Within r2SCAN, Y₃Ni₂ (Cmmm) is found to have an ε1 at 633 nm of -4.9 and an imaginary permittivity ε″ at 633 nm of 19. Tl₃CeU₂Se₆ (C2/m) was studied in r2SCAN+rVV10 shifted to the HSE06 gap, where its index of refraction at 12° to the a-axis for a wavelength of 589 nm equals 2.25, its refractive index at 589 nm in a direction 12° from the b axis equals 2.50 and its refractive index at 589 nm normal to the ab plane equals 3.01. BaTh₂S₅ (P2₁/c) was studied in HSE06, where its calculated E_gap equals 2.58 eV. SbP₂O₇ (P2₁/c) was studied in r2SCAN, where its electron density-of-states effective mass equals 2.1 m₀, its effective density of states for electrons at T = 300 K equals 7.8e+19 cm^-3, its splitting between the lowest and second-lowest conduction bands equals 0.00 eV, its effective mass of a hole (m*h) equals 31 m₀, its mh* (DOS) equals 15 m₀ and its effective density of states for holes at T = 300 K equals 1.5e+21 cm^-3. Ti2Ni2SnSb (R3m) was studied in r2SCAN, where its Ti 3d contribution to N(EF) in states per eV per Ti atom equals 1.08, its Ni 3d contribution to N(EF) in states per eV per Ni atom equals 0.42, its Sn 5s contribution to N(EF) in states per eV per Sn atom equals 0.005, its Sn 5p contribution to N(EF) in states per eV per Sn atom equals 0.14, its Sb 5s contribution to N(EF) in states per eV per Sb atom equals 0.008 and its Sb 5p contribution to N(EF) in states per eV per Sb atom equals 0.15. Within r2SCAN, Au5CdAl2 (Immm) is found to have a CIELAB lightness of 87, an a* of 5, a CIELAB b* (+ yellow, − blue) of 6 and a CIE 1976 a,b chroma of 8. Tl₆Se₂S (C2/m) was studied in r2SCAN+rVV10, where its first-neighbor distance r(Tl–S) equals 2.85 Å and its first-neighbor distance r(Tl–Se) equals 2.99 Å. Ca₂GeS₃ (Immm) was studied in r2SCAN, where its splitting of the top two valence bands equals 1.30 eV. Cd2PdNpO6 (C2/m) was studied in r2SCAN, where its effective density of states for holes at T = 300 K equals 2.5e+20 cm^-3, its energy separation to the next valence band of the same spin equals 0.00 eV and its energy distance to the opposite-spin VBM equals 0.03 eV. Within r2SCAN, Sr₂MgSn₆ (P3̄m1) is found to have a Sr 4d contribution to N(EF) in states per eV per Sr atom of 0.26, a Sn 5s contribution to N(EF) in states per eV per Sn atom of 0.065 and a Sn 5p contribution to N(EF) in states per eV per Sn atom of 0.41. Ag₂Bi₂NpS₆ (C2/m) was studied in r2SCAN+rVV10, where its energy separation to the next valence band of the same spin equals 0.40 eV. Within r2SCAN, Sr₄Th₃UN₈ (R3̄m) is found to have a DOS at EF with SOC of 0.32 per eV per atom.